| formula | symmetry | functional | me* [m_0] |
|---|---|---|---|
| CuGaF₅ | Immm | r2SCAN | 9.90 |